Simulation summary

crystal & case & theory & remark & ⁷¹Ga NMR quadrupolar coupling parameter C_Q [MHz] \\
\hline
amorphous 2:3:1 indium-gallium-zinc oxide & Ga atom (bonded to 4 O; 3.96 Å from the defect) at interstitial H (charge -1; as H on metal; nearest metals Zn at 1.6 Å, Ga at 1.7 Å, Ga at 3.2 Å, Ga at 3.5 Å and Zn at 3.6 Å) & HSE06 on r2SCAN geometries & such values missed their lab check; a learned potential made the glass; usually not the lowest form at this charge & -16.7 \\
In-Ga-O in the amorphous phase (In:Ga at. ratio 1:2) & Ga atom (bonded to 4 O; 1.89 Å from the defect) at an O vacancy (charge +2; the missing O was bonded to 3 Ga; nearest metals Ga at 1.9 Å, Ga at 2.1 Å, Ga at 2.4 Å, Ga at 3.1 Å and In at 3.3 Å) & HSE06 on r2SCAN geometries & such values missed their lab check; a learned potential made the glass & -15.6 \\